4H-SiC [P63mc], Be on C's site, on the quasi-cubic site of C, net spin 0 μB at charge +2 and 1 μB at charge +1, in a metastable form at charge +1 by DD-r2SCAN (remark: it has rearranged away from the named sites; one charge is never the lowest (negative U); from an extrapolated curve; such barriers missed their lab check, and real ones can be far lower) => ΔEb for electron capture, q = +2 (classical, from potential energy curves along the configuration coordinate) 1.63 eV
monoclinic ZrO2 [P21/c], Si on Zr's site, net spin 1 μB at charge +1 and 0 μB at charge 0, in a metastable form at charge 0 by HSE (remark: it has rearranged away from the named sites; the host also self-traps holes; from an extrapolated curve; such barriers missed their lab check, and real ones can be far lower) => ΔEb for hole capture, q = 0 (classical, from potential energy curves along the configuration coordinate) 0.02 eV, Eb (Marcus), hole capture, q = 0 0.03 eV
monoclinic hafnium oxide, substitutional nitrogen on the oxygen site (NO), O site surrounded by 3 Hf atoms averaging 2.08 Å away, m_tot(q = +3) = 0 μB, m_tot(q = +2) = 1 μB, q = +2 not in its ground-state configuration by DD-r2SCAN (remark: one charge is never the lowest (negative U); a lower electronic state was found; the carrier changes its orbital on the way; one vibration describes it poorly; from an extrapolated curve; such barriers missed their lab check, and real ones can be far lower) => ΔEb for electron capture, q = +3 (classical, from potential energy curves along the configuration coordinate) 0.01 eV
IGZO [#10], gallium–vacancy defect pair (GaZn–VO), ordered-cation cell, O site, neighbours 3 In + 1 Zn, d_avg = 2.12 Å, M = 1 μB (q = +2), M = 0 μB (q = +1), metastable at q = +1 by r²SCAN (remark: one charge is never the lowest (negative U); the pair isn't bound at some charges; one vibration describes it poorly; from an extrapolated curve; such barriers missed their lab check, and real ones can be far lower) => ΔEb for electron capture, q = +2 (classical, from potential energy curves along the configuration coordinate) 0.04 eV, Marcus-theory energy barrier to electron capture, initial charge +2 0.05 eV, Eb (Marcus), hole capture, q = +1 0.00 eV
β-Ga2O3 [C2/m], As on O's site, on the O site with 4 Ga neighbours at a mean 2.01 Å, net spin 0 μB at charge +3 and 1 μB at charge +2, in a metastable form at charge +2 by HISS (remark: it has rearranged away from the named sites; one charge is never the lowest (negative U); the carrier changes its orbital on the way; the host also self-traps holes; such barriers missed their lab check, and real ones can be far lower) => ΔEb for hole capture, q = +2 (classical, from potential energy curves along the configuration coordinate) 0.84 eV
beta-Si3N4 [P63/m], P on N's site, on the N site with 3 Si neighbours at a mean 1.74 Å, net spin 1 μB at charge -1 and 0 μB at charge -2, in a metastable form at charge -1 by HISS (remark: one charge is never the lowest (negative U); such barriers missed their lab check, and real ones can be far lower) => ΔEb for electron capture, q = -1 (classical, from potential energy curves along the configuration coordinate) 0.25 eV, Marcus-theory energy barrier to electron capture, initial charge -1 0.32 eV, Eb (Marcus), hole capture, q = -2 2.42 eV
silicon, vacancy–chlorine defect pair (V_Si–Clᵢ), total spin moment of 1 μB in the +2 charge state and 0 μB in the +1 charge state by HISS (remark: may be a broken-symmetry spin state; such barriers missed their lab check, and real ones can be far lower) => ΔEb for hole capture, q = +1 (classical, from potential energy curves along the configuration coordinate) 0.31 eV, Eb (Marcus), hole capture, q = +1 0.02 eV
aluminum nitride, substitutional mercury on the aluminum site (HgAl), total spin moment of 1 μB in the 0 charge state and 0 μB in the -1 charge state by HISS (remark: from an extrapolated curve; such barriers missed their lab check, and real ones can be far lower) => ΔEb for hole capture, q = -1 (classical, from potential energy curves along the configuration coordinate) 0.38 eV
alpha-quartz silica [#154], hafnium–hydrogen defect pair (Hf_Si–Hᵢ), M_tot = 1 μ_B at q = 0, M_tot = 0 μ_B at q = -1, metastable state at q = 0 by HISS (remark: one charge is never the lowest (negative U); one vibration describes it poorly; such barriers missed their lab check, and real ones can be far lower) => ΔEb for electron capture, q = 0 (classical, from potential energy curves along the configuration coordinate) 0.26 eV, Marcus-theory energy barrier to electron capture, initial charge 0 0.18 eV, ΔEb for hole capture, q = -1 (classical, from potential energy curves along the configuration coordinate) 2.19 eV, Eb (Marcus), hole capture, q = -1 0.32 eV
zinc-blende Si₀.₅Ge₀.₅ [#216], gallium–vacancy defect pair (GaSi–VSi), ordered-alloy cell, N↑ − N↓ equivalent to 1 μB with defect charge -2 and 0 μB with defect charge -3 by HISS (remark: the same atoms are lower as another defect; the pair isn't bound at some charges; such barriers missed their lab check, and real ones can be far lower) => ΔEb for electron capture, q = -2 (classical, from potential energy curves along the configuration coordinate) 0.01 eV, Marcus-theory energy barrier to electron capture, initial charge -2 0.01 eV, Eb (Marcus), hole capture, q = -3 1.99 eV
alpha-Al2O3 [R-3c], interstitial Ir, net spin 0 μB at charge +3 and 1 μB at charge +2, in a metastable form at charge +2 by HISS (remark: the same atoms are lower as another defect; from an extrapolated curve; such barriers missed their lab check, and real ones can be far lower) => ΔEb for electron capture, q = +3 (classical, from potential energy curves along the configuration coordinate) 0.73 eV
gallium nitride, silicon–vacancy defect pair (SiGa–VN), total spin moment of 0 μB in the +2 charge state and 1 μB in the +1 charge state by DD-r2SCAN (remark: the pair isn't bound at some charges; such barriers missed their lab check, and real ones can be far lower) => ΔEb for electron capture, q = +2 (classical, from potential energy curves along the configuration coordinate) 0.11 eV, Marcus-theory energy barrier to electron capture, initial charge +2 0.11 eV, ΔEb for hole capture, q = +1 (classical, from potential energy curves along the configuration coordinate) 1.43 eV, Eb (Marcus), hole capture, q = +1 1.19 eV
germanium, tantalum substitutional (TaGe), total spin moment of 1 μB in the 0 charge state and 2 μB in the -1 charge state by HSE (remark: from an extrapolated curve; such barriers missed their lab check, and real ones can be far lower) => ΔEb for hole capture, q = -1 (classical, from potential energy curves along the configuration coordinate) 0.77 eV
zircon-type hafnium silicate, silicon-site vacancy (VSi), total spin moment of 2 μB in the 0 charge state and 1 μB in the -1 charge state by HSE (remark: the same atoms are lower as another defect; such barriers missed their lab check, and real ones can be far lower) => ΔEb for electron capture, q = 0 (classical, from potential energy curves along the configuration coordinate) 2.10 eV, Marcus-theory energy barrier to electron capture, initial charge 0 2.10 eV, Eb (Marcus), hole capture, q = -1 0.12 eV